Calculated properties

| Compound | Symmetry | Case | Method | Remark | E_form [eV per atom] | measured |
|---|---|---|---|---|---|---|
| Tl2Ga2SSe3 | P3m1, trigonal | - | GGA-PBEsol | doubtful: it includes the strain energy of another functional's geometry | -0.3 | - |
| Al4PAs2Sb | Amm2 | - | r²SCAN | - | -0.5 | - |
| Cd2SiGeN4 | P3m1, trigonal | 2 + 2 superlattice | PET-MAD-S 1.6 (machine-learned potential) | - | 0.0 | - |
| CaAlIn | P-4m2, tetragonal | 2 + 2 superlattice | r²SCAN | - | -0.4 | - |
| AgPtCuAl | P4/mmm, tetragonal | 1 + 1 superlattice | PET-OMAD-S (machine-learned potential) | - | -0.4 | - |
| HfZrSeTe3 | P3m1, trigonal | 1 + 1 superlattice | PBE+D3(BJ) | - | -1.0 | - |
| M-type LuTaO4 | C2/c | - | SevenNet-0 (machine-learned potential) | - | -3.3 | - |
| GaAlSe3 | Cc, monoclinic | - | GGA-PBE | - | -0.7 | - |
| MoSSe | - | sheet | GGA-PBE | doubtful: it includes the strain energy of another functional's geometry | -0.8 | - |
| A15 Mo3Ge | Pm-3n, cubic | - | DFT-LDA | - | -0.2 | formation enthalpy -21 kJ/mol, or -0.0544 eV/atom |
| CuGaO2 | P3m1, trigonal | - | DFT-LDA | - | -1.3 | - |
| SnPtSSeTe2 | P3m1, trigonal | 2 + 2 superlattice | PBE+D3(BJ) | - | -0.3 | - |
| ordered Ba0.5Sr0.5O2 | P4/mmm, tetragonal | 1 + 1 superlattice | PBE+D3 | - | -2.0 | - |
| Bi2ScFeO6 | R3, rhombohedral | 1 + 1 superlattice | r²SCAN | doubtful: it includes the strain energy of another functional's geometry | -2.0 | - |
| PdRuCo8 | P2/m, monoclinic | 1 + 1 superlattice | r²SCAN | doubtful: it includes the strain energy of another functional's geometry | 0.1 | - |
| ZrSnGeSiO8 | Pm, monoclinic | 1 + 1 superlattice | GGA-PBEsol | - | -2.3 | - |
| Sn2Si2CGe3 | Pmm2, orthorhombic | - | MACE-MPA-0 (machine-learned potential) | - | 0.2 | - |
| K4Cl2IBr | P2/m | 3 + 3 superlattice | MACE-MPA-0 (machine-learned potential) | - | -1.9 | - |
| HfMoCN | P3m1, trigonal | 1 + 1 superlattice | PET-OMAD-S (machine-learned potential) | - | -0.6 | - |
| WN | P6_3/mmc, hexagonal | - | PET-OMat-S (machine-learned potential) | - | -0.3 | WN (δ, WC-type, P-6m2): formation enthalpy -24.5 kJ/mol (298 K) |
| In3AlPNSb2 | Pmm2 | 1 + 1 superlattice | revTPSS | doubtful: it includes the strain energy of another functional's geometry | 0.0 | - |
| IrNi2Cu3 | P3m1, trigonal | - | AM05 | doubtful: it includes the strain energy of another functional's geometry | 0.1 | - |
| PtPdTe2Se2 | P2/m, monoclinic | 1 + 1 superlattice | GGA-PBE | doubtful: it includes the strain energy of another functional's geometry | -0.3 | - |
| SrCo2As2 | I4/mmm | - | MACE-MPA-0 (machine-learned potential) | - | -0.6 | - |